| Compound | System | Method | Shortest O-Ta distance from the solute [Å] | Shortest O-N distance from the solute [Å] | O solute charge from Bader analysis [e] | O solute Voronoi volume [Å3] |
|---|---|---|---|---|---|---|
| interstitial O at the (10-11) twin boundary in TaN with the WC structure | most stable site, one solute atom per 0.90 nm² | DFT-r2SCAN | 2.01 | 2.38 | -1.30 | 9.3 |